{"formula": "Na3YU2Te6", "sg": "C2/m", "xc": "r2SCAN+rVV10", "ΔHf [eV atom⁻¹]": -1.29}
{"formula": "RbInBr6", "sg": "P1", "xc": "r2SCAN+rVV10", "ΔHf [eV atom⁻¹]": -0.99}
{"formula": "Ba2Ag6ZnGa", "sg": "R-3m", "xc": "DFT-r2SCAN", "ΔHf [eV atom⁻¹]": -0.19}
{"formula": "Cs2Ce(PO4)2", "sg": "P-3m1", "xc": "DFT-r2SCAN", "ΔHf [eV atom⁻¹]": -2.78}
{"formula": "SrCa2Ni2", "sg": "C2/c", "xc": "DFT-r2SCAN", "ΔHf [eV atom⁻¹]": 0.04}
{"formula": "NbCoRu", "sg": "C2/m", "xc": "DFT-r2SCAN", "ΔHf [eV atom⁻¹]": -0.10}
{"formula": "Sc2NiS", "sg": "Cmcm", "xc": "DFT-r2SCAN", "ΔHf [eV atom⁻¹]": -1.27}
{"formula": "ScGaAl6", "sg": "Cmmm", "xc": "DFT-r2SCAN", "ΔHf [eV atom⁻¹]": -0.13}
{"formula": "manganese monogermanide", "sg": "P6/mmm", "xc": "DFT-r2SCAN", "ΔHf [eV atom⁻¹]": -0.10}
{"formula": "NaInBr2", "sg": "Fd-3m", "xc": "r2SCAN+rVV10", "ΔHf [eV atom⁻¹]": -1.21}
{"formula": "VCl3·6H2O", "sg": "P21/c", "xc": "r2SCAN+U+rVV10", "ΔHf [eV atom⁻¹]": -1.21}
{"formula": "Ti2Ta3Mo4", "sg": "P-3m1", "xc": "DFT-r2SCAN", "ΔHf [eV atom⁻¹]": -0.12}